Computed values

* amorphous In-Ga oxide (In:Ga = 2:1), O atom (bonded to 1 In and 2 Ga; 3.83 Å from the defect) at interstitial H (charge -1; as a hydroxyl; nearest metals Ga at 2.4 Å, In at 2.5 Å, In at 2.6 Å, In at 2.6 Å and In at 2.9 Å): DFT-r2SCAN (remark: not checked against measurements; a learned potential made the glass; it may ionize in a larger cell; metals trap two of the electrons, and in HSE06 such forms are almost never as stable as charge +1; without the cell's charged background, about 0.2 eV higher per unit of positive charge; with the core hole its sign may differ) O 1s binding energy shift without final-state effects, relative to the O average in the defect-free film 0.40 eV, initial-state contribution to the O 1s binding energy shift, referenced to the same atom with no defect present -0.03 eV
* amorphous indium zinc oxide with an atomic In:Zn ratio of 5:1, O atom (bonded to 3 In and 1 Zn; to 3 In without the defect; 3.69 Å from the defect) at interstitial H (charge -1; as a hydroxyl; nearest metals Zn at 2.3 Å, Zn at 2.6 Å, In at 2.7 Å, In at 2.7 Å and In at 3.0 Å): DFT-r2SCAN (remark: not checked against measurements; a learned potential made the glass; it may ionize in a larger cell; metals trap two of the electrons, and in HSE06 such forms are almost never as stable as charge +1; includes a lasting rearrangement of the glass; without the cell's charged background, about 0.2 eV higher per unit of positive charge; with the core hole its sign may differ) O 1s binding energy shift without final-state effects, relative to the O average in the defect-free film -0.24 eV, initial-state contribution to the O 1s binding energy shift, referenced to the same atom with no defect present 0.17 eV
* non-crystalline In–Ga–Zn oxide with [In]:[Ga]:[Zn] = 1:3:6, O atom (bonded to 1 Ga and 3 Zn; 3.38 Å from the defect) at an O vacancy (charge 0; the missing O was bonded to 1 Ga and 3 Zn; nearest metals Ga at 1.6 Å, Zn at 1.7 Å, Zn at 1.8 Å, Zn at 2.7 Å and Zn at 3.0 Å): DFT-r2SCAN (remark: not checked against measurements; a learned potential made the glass; with the core hole its sign may differ) O 1s binding energy shift without final-state effects, relative to the O average in the defect-free film 0.72 eV, initial-state contribution to the O 1s binding energy shift, referenced to the same atom with no defect present 0.12 eV
* non-crystalline In–Ga–Zn oxide with [In]:[Ga]:[Zn] = 3:2:1, O atom (bonded to 3 In; 3.63 Å from the defect) at interstitial H (charge -1; as H on metal; nearest metals In at 1.8 Å, In at 1.9 Å, In at 2.7 Å, In at 3.0 Å and Zn at 3.2 Å): DFT-r2SCAN (remark: not checked against measurements; a learned potential made the glass; usually not the lowest form at this charge; without the cell's charged background, about 0.2 eV higher per unit of positive charge; with the core hole its sign may differ) O 1s binding energy shift without final-state effects, relative to the O average in the defect-free film -0.59 eV, initial-state contribution to the O 1s binding energy shift, referenced to the same atom with no defect present -0.14 eV
* amorphous gallium zinc oxide with an atomic Ga:Zn ratio of 5:1, O atom (bonded to 3 Ga; 2.50 Å from the defect) at interstitial H (charge +1; as a hydroxyl; nearest metals Ga at 2.4 Å, Ga at 2.4 Å, Ga at 2.4 Å, Ga at 2.5 Å and Ga at 2.9 Å): DFT-r2SCAN (remark: not checked against measurements; a learned potential made the glass; without the cell's charged background, about 0.2 eV higher per unit of positive charge; with the core hole its sign may differ) O 1s binding energy shift without final-state effects, relative to the O average in the defect-free film -0.20 eV, initial-state contribution to the O 1s binding energy shift, referenced to the same atom with no defect present 0.02 eV
* amorphous indium gallium oxide with an atomic In:Ga ratio of 1:5, O atom (bonded to 1 In and 2 Ga; 2.99 Å from the defect) at an O vacancy (charge +2; the missing O was bonded to 2 Ga; nearest metals Ga at 2.7 Å, Ga at 2.7 Å, Ga at 2.9 Å, Ga at 2.9 Å and Ga at 3.4 Å): DFT-r2SCAN (remark: not checked against measurements; a learned potential made the glass; includes a lasting rearrangement of the glass; without the cell's charged background, about 0.2 eV higher per unit of positive charge; with the core hole its sign may differ) O 1s binding energy shift without final-state effects, relative to the O average in the defect-free film -0.15 eV, initial-state contribution to the O 1s binding energy shift, referenced to the same atom with no defect present -0.10 eV
* amorphous In-Ga-Zn oxide (In:Ga:Zn = 1:2:1), O atom (bonded to 3 In and 1 Ga; 3.51 Å from the defect) at an O vacancy with one H 3.5 Å away (charge -1; as H on metal; the missing O was bonded to 1 In and 2 Ga; the metals nearest to the vacant site are In at 1.5 Å, Ga at 1.7 Å, In at 2.6 Å, Ga at 2.9 Å and Ga at 3.2 Å): DFT-r2SCAN (remark: not checked against measurements; a learned potential made the glass; metals trap two of the electrons, and in HSE06 such forms are almost never as stable as charge +1; without the cell's charged background, about 0.2 eV higher per unit of positive charge; with the core hole its sign may differ) O 1s binding energy shift without final-state effects, relative to the O average in the defect-free film -0.17 eV, initial-state contribution to the O 1s binding energy shift, referenced to the same atom with no defect present -0.17 eV
* melt-quenched amorphous InGaZnO4 (quench rate 270 K/ps), O atom (bonded to 2 In and 1 Ga; 2.35 Å from the defect) at interstitial H (charge +1; as a hydroxyl; nearest metals Ga at 2.4 Å, Zn at 2.5 Å, Ga at 3.2 Å, Ga at 3.3 Å and In at 3.4 Å): DFT-r2SCAN (remark: not checked against measurements; a learned potential made the glass; without the cell's charged background, about 0.2 eV higher per unit of positive charge; with the core hole its sign may differ) O 1s binding energy shift without final-state effects, relative to the O average in the defect-free film 0.02 eV, initial-state contribution to the O 1s binding energy shift, referenced to the same atom with no defect present 0.12 eV
* amorphous indium gallium oxide with an atomic In:Ga ratio of 1:2, O atom (bonded to 2 In and 1 Ga; to 3 In and 1 Ga without the defect; 2.45 Å from the defect) at an O vacancy holding one H (charge +1; as H on metal; the missing O was bonded to 2 In and 2 Ga; nearest metals Ga at 1.9 Å, In at 2.1 Å, In at 2.3 Å, Ga at 2.5 Å and Ga at 3.7 Å): DFT-r2SCAN (remark: not checked against measurements; a learned potential made the glass; the structure isn't a minimum in HSE06; without the cell's charged background, about 0.2 eV higher per unit of positive charge; with the core hole its sign may differ) O 1s binding energy shift without final-state effects, relative to the O average in the defect-free film -0.12 eV, initial-state contribution to the O 1s binding energy shift, referenced to the same atom with no defect present 0.20 eV
* amorphous In-Ga-Zn oxide (In:Ga:Zn = 1:4:1), O atom (bonded to 1 In, 2 Ga and 1 Zn; 3.02 Å from the defect) at an O vacancy (charge 0; the missing O was bonded to 1 In and 2 Ga; nearest metals In at 1.2 Å, Ga at 1.6 Å, Ga at 3.2 Å, Ga at 3.3 Å and Ga at 3.4 Å): DFT-r2SCAN (remark: not checked against measurements; a learned potential made the glass; includes a lasting rearrangement of the glass; with the core hole its sign may differ) O 1s binding energy shift without final-state effects, relative to the O average in the defect-free film 0.34 eV, initial-state contribution to the O 1s binding energy shift, referenced to the same atom with no defect present -0.07 eV
* amorphous In-Zn oxide (In:Zn = 1:3), O atom (bonded to 1 In and 3 Zn; 3.32 Å from the defect) at an O vacancy with one H 3.4 Å away (charge -1; as H on metal; the missing O was bonded to 3 In and 1 Zn; the metals nearest to the vacant site are In at 1.7 Å, Zn at 2.0 Å, Zn at 2.2 Å, Zn at 2.7 Å and Zn at 3.0 Å): DFT-r2SCAN (remark: not checked against measurements; a learned potential made the glass; it may ionize in a larger cell; metals trap two of the electrons, and in HSE06 such forms are almost never as stable as charge +1; without the cell's charged background, about 0.2 eV higher per unit of positive charge; with the core hole its sign may differ) O 1s binding energy shift without final-state effects, relative to the O average in the defect-free film -0.34 eV, initial-state contribution to the O 1s binding energy shift, referenced to the same atom with no defect present 0.01 eV
* non-crystalline In–Ga–Zn oxide with [In]:[Ga]:[Zn] = 4:2:3, O atom (bonded to 2 In and 1 Ga; 2.53 Å from the defect) at an O vacancy with one H 2.7 Å away (charge -1; as H on metal; the missing O was bonded to 1 In, 1 Ga and 1 Zn; the metals nearest to the vacant site are Zn at 1.8 Å, In at 1.8 Å, In at 2.8 Å, In at 2.9 Å and Ga at 3.1 Å): DFT-r2SCAN (remark: not checked against measurements; a learned potential made the glass; metals trap two of the electrons, and in HSE06 such forms are almost never as stable as charge +1; without the cell's charged background, about 0.2 eV higher per unit of positive charge; with the core hole its sign may differ) O 1s binding energy shift without final-state effects, relative to the O average in the defect-free film -0.34 eV, initial-state contribution to the O 1s binding energy shift, referenced to the same atom with no defect present -0.13 eV
* amorphous In-Zn oxide (In:Zn = 2:1), O atom (bonded to 3 In and 1 Zn; 3.68 Å from the defect) at an O vacancy holding one H (charge +1; as H on metal; the missing O was bonded to 4 In; nearest metals In at 2.1 Å, In at 2.2 Å, In at 2.4 Å, In at 2.8 Å and Zn at 3.7 Å): DFT-r2SCAN (remark: not checked against measurements; a learned potential made the glass; the structure isn't a minimum in HSE06; without the cell's charged background, about 0.2 eV higher per unit of positive charge; with the core hole its sign may differ) O 1s binding energy shift without final-state effects, relative to the O average in the defect-free film 0.18 eV, initial-state contribution to the O 1s binding energy shift, referenced to the same atom with no defect present -0.04 eV
* non-crystalline In–Ga–Zn oxide with [In]:[Ga]:[Zn] = 5:1:3, O atom (bonded to 2 In and 2 Zn; 3.58 Å from the defect) at an O vacancy holding two H (charge +2; as one H on metal and a hydroxyl; the missing O was bonded to 2 In and 2 Zn; nearest metals In at 1.9 Å, Zn at 2.1 Å, Zn at 2.2 Å, In at 2.6 Å and Zn at 3.7 Å): DFT-r2SCAN (remark: not checked against measurements; a learned potential made the glass; without the cell's charged background, about 0.2 eV higher per unit of positive charge; with the core hole its sign may differ) O 1s binding energy shift without final-state effects, relative to the O average in the defect-free film -0.01 eV, initial-state contribution to the O 1s binding energy shift, referenced to the same atom with no defect present 0.04 eV
* amorphous gallium zinc oxide with an atomic Ga:Zn ratio of 1:5, O atom (bonded to 3 Zn; 2.98 Å from the defect) at an O vacancy holding one H (charge -1; as H on metal; the missing O was bonded to 5 Zn; nearest metals Zn at 2.0 Å, Zn at 2.0 Å, Zn at 2.2 Å, Zn at 2.4 Å and Zn at 2.5 Å): DFT-r2SCAN (remark: not checked against measurements; a learned potential made the glass; it may ionize in a larger cell; metals trap two of the electrons, and in HSE06 such forms are almost never as stable as charge +1; without the cell's charged background, about 0.2 eV higher per unit of positive charge; with the core hole its sign may differ) O 1s binding energy shift without final-state effects, relative to the O average in the defect-free film -0.55 eV, initial-state contribution to the O 1s binding energy shift, referenced to the same atom with no defect present -0.10 eV
* non-crystalline In–Ga–Zn oxide with [In]:[Ga]:[Zn] = 2:3:1, O atom (bonded to 2 Ga and 1 Zn; to 2 Ga without the defect; 2.48 Å from the defect) at an O vacancy with one H 4.2 Å away (charge -1; as H on metal; the missing O was bonded to 2 In and 2 Ga; the metals nearest to the vacant site are In at 1.6 Å, Zn at 1.8 Å, Ga at 1.9 Å, Ga at 3.1 Å and Ga at 3.6 Å): DFT-r2SCAN (remark: not checked against measurements; a learned potential made the glass; it may ionize in a larger cell; metals trap two of the electrons, and in HSE06 such forms are almost never as stable as charge +1; without the cell's charged background, about 0.2 eV higher per unit of positive charge; with the core hole its sign may differ) O 1s binding energy shift without final-state effects, relative to the O average in the defect-free film 0.04 eV, initial-state contribution to the O 1s binding energy shift, referenced to the same atom with no defect present 0.67 eV
* amorphous indium zinc oxide with an atomic In:Zn ratio of 1:5, O atom (bonded to 2 In and 2 Zn; 3.65 Å from the defect) at an O vacancy holding two H (charge +2; as one H on metal and a hydroxyl; the missing O was bonded to 4 Zn; nearest metals Zn at 1.9 Å, Zn at 2.0 Å, Zn at 2.2 Å, Zn at 2.4 Å and Zn at 2.7 Å): DFT-r2SCAN (remark: not checked against measurements; a learned potential made the glass; without the cell's charged background, about 0.2 eV higher per unit of positive charge; with the core hole its sign may differ) O 1s binding energy shift without final-state effects, relative to the O average in the defect-free film 0.52 eV, initial-state contribution to the O 1s binding energy shift, referenced to the same atom with no defect present -0.01 eV
* non-crystalline In–Ga–Zn oxide with [In]:[Ga]:[Zn] = 3:1:2, O atom (bonded to 1 In and 3 Zn; 3.01 Å from the defect) at an O vacancy holding two H (charge +2; as one H on metal and a hydroxyl; the missing O was bonded to 1 In and 2 Zn; nearest metals Zn at 1.9 Å, Zn at 2.0 Å, In at 2.1 Å, In at 3.3 Å and Ga at 3.4 Å): DFT-r2SCAN (remark: not checked against measurements; a learned potential made the glass; without the cell's charged background, about 0.2 eV higher per unit of positive charge; with the core hole its sign may differ) O 1s binding energy shift without final-state effects, relative to the O average in the defect-free film -0.37 eV, initial-state contribution to the O 1s binding energy shift, referenced to the same atom with no defect present 0.16 eV
* glassy Ga2O3, O atom (bonded to 3 Ga; 2.78 Å from the defect) at an O vacancy holding two H (charge +2; as one H on metal and a hydroxyl; the missing O was bonded to 3 Ga; nearest metals Ga at 1.9 Å, Ga at 2.3 Å, Ga at 2.5 Å, Ga at 2.7 Å and Ga at 2.9 Å): DFT-r2SCAN (remark: not checked against measurements; a learned potential made the glass; without the cell's charged background, about 0.2 eV higher per unit of positive charge; with the core hole its sign may differ) O 1s binding energy shift without final-state effects, relative to the O average in the defect-free film -0.54 eV, initial-state contribution to the O 1s binding energy shift, referenced to the same atom with no defect present -0.12 eV
* glassy In2O3, O atom (bonded to 4 In; 3.91 Å from the defect) at interstitial H (charge +1; as a hydroxyl; nearest metals In at 2.4 Å, In at 2.4 Å, In at 2.5 Å, In at 2.7 Å and In at 3.5 Å): DFT-r2SCAN (remark: not checked against measurements; a learned potential made the glass; the structure isn't a minimum in HSE06; without the cell's charged background, about 0.2 eV higher per unit of positive charge; with the core hole its sign may differ) O 1s binding energy shift without final-state effects, relative to the O average in the defect-free film 0.27 eV, initial-state contribution to the O 1s binding energy shift, referenced to the same atom with no defect present 0.19 eV
* non-crystalline In–Ga–Zn oxide with [In]:[Ga]:[Zn] = 1:1:2, O atom (bonded to 2 In and 1 Zn; 3.90 Å from the defect) at interstitial H (charge -1; as a hydroxyl; nearest metals Zn at 2.4 Å, In at 2.6 Å, In at 2.7 Å, Ga at 2.9 Å and Zn at 2.9 Å): DFT-r2SCAN (remark: not checked against measurements; a learned potential made the glass; it may ionize in a larger cell; metals trap two of the electrons, and in HSE06 such forms are almost never as stable as charge +1; includes a lasting rearrangement of the glass; without the cell's charged background, about 0.2 eV higher per unit of positive charge; with the core hole its sign may differ) O 1s binding energy shift without final-state effects, relative to the O average in the defect-free film -0.23 eV, initial-state contribution to the O 1s binding energy shift, referenced to the same atom with no defect present 0.04 eV
* non-crystalline In–Ga–Zn oxide with [In]:[Ga]:[Zn] = 10:1:1, O atom (bonded to 4 In; 2.60 Å from the defect) at interstitial H (charge +1; as a hydroxyl; nearest metals Zn at 2.5 Å, In at 2.7 Å, In at 2.8 Å, In at 2.8 Å and In at 3.4 Å): DFT-r2SCAN (remark: not checked against measurements; a learned potential made the glass; without the cell's charged background, about 0.2 eV higher per unit of positive charge; with the core hole its sign may differ) O 1s binding energy shift without final-state effects, relative to the O average in the defect-free film 0.19 eV, initial-state contribution to the O 1s binding energy shift, referenced to the same atom with no defect present 0.06 eV
* non-crystalline In–Ga–Zn oxide with [In]:[Ga]:[Zn] = 3:1:1, O atom (neighbours In at 2.01 Å (which has 5 O), In at 2.05 Å (5 O), In at 2.09 Å (5 O); 2.54 Å from the defect) at an O vacancy with one H 2.9 Å away (charge -1; as H on metal; the missing O was bonded to 2 In, 1 Ga and 1 Zn; the metals nearest to the vacant site are In at 1.4 Å, Ga at 1.7 Å, In at 2.5 Å, Zn at 2.5 Å and In at 3.6 Å): DFT-r2SCAN (remark: not checked against measurements; a learned potential made the glass; metals trap two of the electrons, and in HSE06 such forms are almost never as stable as charge +1; without the cell's charged background, about 0.2 eV higher per unit of positive charge; with the core hole its sign may differ) O 1s binding energy shift without final-state effects, relative to the O average in the defect-free film -0.64 eV, initial-state contribution to the O 1s binding energy shift, referenced to the same atom with no defect present -0.54 eV
* non-crystalline In–Ga–Zn oxide with [In]:[Ga]:[Zn] = 2:1:3, O atom (bonded to 2 In and 1 Ga; to 3 In and 1 Ga without the defect; 3.59 Å from the defect) at an O vacancy holding two H (charge +2; as one H on metal and a hydroxyl; the missing O was bonded to 1 Ga and 3 Zn; nearest metals Zn at 1.9 Å, Zn at 2.0 Å, Zn at 2.3 Å, Ga at 3.1 Å and Zn at 3.4 Å): DFT-r2SCAN (remark: not checked against measurements; a learned potential made the glass; without the cell's charged background, about 0.2 eV higher per unit of positive charge; with the core hole its sign may differ) O 1s binding energy shift without final-state effects, relative to the O average in the defect-free film -0.29 eV, initial-state contribution to the O 1s binding energy shift, referenced to the same atom with no defect present -0.44 eV